First-principles data

Compound	Space group	System	Functional	Remark	Common logarithm of the equilibrium pair formation constant at 100 °C (pairs over the product of unbound solutes, each normalised per host atom, at infinite dilution)	Common logarithm of the equilibrium pair formation constant at 400 °C (pairs over the product of unbound solutes, each normalised per host atom, at infinite dilution)
Cu	Fm-3m	H-O pair (interstitial H and interstitial O), 108-site supercell	PBEsol on rescaled r2SCAN geometries	not checked against measurements; only an order of magnitude, with no vibrational entropy	1.8	1.7